First-principles data

single Cu adatom on Ta(110) with Si in a quarter of its top layer by r²SCAN+rVV10 (remark: the added element's arrangement is assumed) → nearest-neighbor Ta distance at the saddle point of the minimum-barrier hop 2.50 angstrom, height above the topmost atom of the clean surface at the saddle point of the lowest-barrier hop 1.99 angstrom, Bader charge at the saddle point of the lowest-barrier hop -0.39 e, absolute Hirshfeld spin moment of the adatom at the saddle point of the easiest hop 0.00 μ_B
a single P adatom on bare θ-TaN(0001), ending in Ta by rev-vdW-DF2 → shortest interatomic distance to Ta at the equilibrium adsorption site (lowest in energy) 2.50 angstrom, adsorption height at the most stable site, measured from the clean surface's topmost atom 1.83 angstrom, Bader charge in the most favourable adsorption site -0.96 e, absolute value of the Hirshfeld-projected spin moment on the adatom, most stable site 0.00 μ_B
single adatom of Mo on the W(110) substrate capped with one pseudomorphic Ta layer by r²SCAN+rVV10 (remark: the added element's arrangement is assumed) → nearest-neighbor Ta distance at the saddle point of the minimum-barrier hop 2.47 angstrom, height above the topmost atom of the clean surface at the saddle point of the lowest-barrier hop 1.97 angstrom, Bader charge at the saddle point of the lowest-barrier hop -0.37 e, absolute Hirshfeld spin moment of the adatom at the saddle point of the easiest hop 1.18 μ_B